DFT results

Compound, System, Functional, Remark, Result
cyclo[CCH(O)CH2CH2CCHCH2CH2]_ads → cyclo[CCH(O)CH2CH2CCHCH2CH]_ads + H_ads at the rhodium (211) surface, -, optB88-vdW//rev-vdW-DF2, the same calculation in rev-vdW-DF2 missed its lab check, Ea from the adsorbed reactant 0.31 eV
HN(CH3)2(a) → CH3NHCH2(a) + H(a) on the Ru(0001) facet, -, RPBE//rev-vdW-DF2, -, Ea from the adsorbed reactant 0.79 eV; ETS − E(gas-phase reactant) 0.36 eV
reaction Hacac* → acac* + H* on Sc/Si-terminated ScSi(010) (axes c < a < b), "Hacac: acetylacetone (enol), acac: acetylacetonate", rev-vdW-DF2, this method missed its lab check; the program warned about an electronic state, Ea from the adsorbed reactant 0.78 eV; ETS − E(gas-phase reactant) -1.97 eV
the reaction TiCl* → Ti* + Cl* on Al-terminated γ-TiAl(110), -, rev-vdW-DF2, this method missed its lab check, Ea from the adsorbed reactant 0.96 eV